We ran r2SCAN meta-GGA on Zr4N3 (R3m, no. 160) (+1.6% biaxial strain in the (0001) plane, other dimensions held) (remark: doubtful: the average over energy may be far from the value at the Fermi level itself, and can even change the other way) and found that its D(E) averaged from about 0.2 eV below to about 0.2 eV above EF is 0.669 states/eV per atom.

We ran WC on LuCr2AlO6 (R3, no. 146) (on the lattice of ScCr2AlO6) and found that its net spin moment is 0.60 μB/atom.

We ran r2SCAN-L on ordered Hg0.75Cd0.25S0.5Se0.5 (R-3m, no. 166) (remark: doubtful: it includes the strain energy of another functional's geometry) and found that its heat of formation is -0.20 eV atom⁻¹.

When HfGaS2 (R-3m, no. 166) is calculated with MACE-MPA-0 (machine-learned potential) (remark: without LO-TO splitting), the top zone-centre optical mode is 320 cm-1.

When Zr2Ag (I4/mmm, no. 139) is calculated with vdW-DF2, the D(E) averaged from about 0.2 eV below to about 0.2 eV above EF is 0.805 states/eV per atom and the average Fermi velocity is 3.573 10⁵ m/s.

When Ti2TaC (P63/mmc, no. 194) (at 10 GPa) is calculated with r2SCAN+SOC, the mean atomic volume is 13.6 Å³ per atom.

When CsSrH3 (Pm-3m) is calculated with LAK, the mean atomic volume is 23.1 Å³ per atom.

We ran vdW-DF3-opt1 on ordered Ba0.25Sr0.5Ca0.25MgCoSn2 (I4/mmm, no. 139) and found that its D(E) averaged from about 0.4 eV below to about 0.4 eV above EF is 0.637 states/eV per atom.

When CdIn2O4 (P-42m, no. 111) is calculated with MACE-MPA-0 (machine-learned potential), the heat of formation is -1.37 eV atom⁻¹.

When PuNTe (P4/nmm, no. 129) is calculated with r2SCAN+D3(BJ), the net spin moment is 1.16 μB/atom.

When Mg3AuAg2 (P4/mmm) is calculated with r2SCAN meta-GGA, the heat of formation is -0.36 eV atom⁻¹.

We ran optB88-vdW on C12H16Cl2AuN4O2 (P-1, no. 2) (-1.6% biaxial strain in the (001) plane) (remark: doubtful: the average over energy may be far from the value at the Fermi level itself, and can even change the other way) and found that its D(E) averaged from about 0.4 eV below to about 0.4 eV above EF is 0.074 states/eV per atom.